Calculated properties

We ran r2SCAN+rVV10 on ZnAl2GeSb4 (space group I-42m) and found that its E_f is -0.12 eV atom⁻¹. When orthorhombic vanadium monoxide (VO) (space group Pmmn) is calculated with Boltzmann equation in r2SCAN+U (remark: without scattering by spins), the κ_lat anisotropy ratio (max/min) at 300 K from BTE calculations using r2SCAN with a Hubbard U correction is 1.32, the lowest directional κ_L at 300 K (r2SCAN+U, phonon BTE) is 55.59 W/(m·K) and the Tr(κ_ph)/3 at 300 K from the phonon Boltzmann equation at the r2SCAN+U level is 63.84 W/(m·K). When PrPd4Te2 (space group P42/mnm) is calculated with r²SCAN (remark: 4f moments left out), the total magnetic moment per atom is 0.00 Bohr magnetons per atom. We ran HSE on monoclinic Er₂MoO₆ (space group P2/c) (remark: 4f levels left out) and found that its theoretical band-gap energy is 3.84 eV. We ran anisotropic Eliashberg theory in r2SCAN on hexagonal ScCuGe (space group P6̄2m) (spin-orbit: if heavy) and found that its T_c (anisotropic Eliashberg, r2SCAN, any SOC correction included) is 0.0 K. We ran r2SCAN+U on ZnNiAl4O8 (space group F-43m) and found that its highest Γ-point phonon frequency without LO–TO splitting is 782 cm^-1, its relative contribution of the strongest band to the total infrared intensity is 32 %, its integrated intensity of the strongest infrared band is 3203 km/mol per formula unit, its ΣI_IR/V (all modes) is 76.02 km/mol per Å³ and its strongest IR peak wavenumber is 488 cm^-1. We ran HSE on tetragonal AgGa₂AsS₂ (space group P4̄m2) and found that its total magnetic moment per atom is 0.00 Bohr magnetons per atom. We ran HSEsol on Rh2Si3Te3 (space group R-3) and found that its theoretical band-gap energy is 0.90 eV. When orthorhombic ScIrGa (space group Cmcm) is calculated with r²SCAN, the D_calc is 9.95 g/cm^3, the cohesive energy per atom is 5.55 eV atom⁻¹ and the DOS(E_F) is 0.521 per eV per atom. When orthorhombic LiGa₂AlAs₂Te₂ (space group Pmc2₁) is calculated with r2SCAN+rVV10, the total magnetic moment per atom is 0.00 Bohr magnetons per atom. We ran AMSET (on r2SCAN's bands) on MgIn2Te2Se2 (space group C2) (wavelength: 430, thickness: 400, diameter: 20, bias: 0.8, gap: HSE06, bands: semilocal) and found that its electron drift mobility in the photodiode is 210.7 cm²/(V s) and its photodiode hole mobility μ_h is 53.8 cm²/(V s). We ran r²SCAN on KInSe2 (space group Pbca) and found that its total magnetic moment per atom is 0.00 Bohr magnetons per atom.